Simulation summary

trigonal ordered Mg<sub>0.5</sub>Zn<sub>0.5</sub>O [P3m1], P3m1 order with 12% unlike pairs | PBE+D3(BJ) | V/N 12.0 Å^3/atom